Computed values

| Formula | Symmetry | System | Method | Result | measured |
|---|---|---|---|---|---|
| Gd2ZnO4 | C2/m, monoclinic | lithium substitutional on zinc (Li_Zn), substituted fraction x = 1/4 | DFT (r2SCAN) | substitution energy E_sub 0.70 eV | - |
| Cd2SSe | I-42d, tetragonal | - | DFT-PBEsol | mean atomic volume 26.3 Å³/atom | - |
| Ba2Au3Cu | Fmmm, orthorhombic | neutral hydrogen in an interstitial position (H_i), 36-atom simulation cell | DFT (r2SCAN) | displacement d_max of the most displaced host atom 0.268 Å | - |
| zinc-blende SiC | - | manganese substitutional on silicon (Mn_Si), substituted fraction x = 1/16 | hybrid DFT (HSE06) | calculated largest E_g near the Fermi energy 1.389 eV; calculated HOMO-LUMO energy gap ΔE_HL 0.000 eV; net spin magnetisation per cell 3 μ_B; largest local magnetic moment (spin contribution) 3.351 μ_B | undoped SiC (β (cubic, diamond-type), F-43m): band gap 2.2 eV |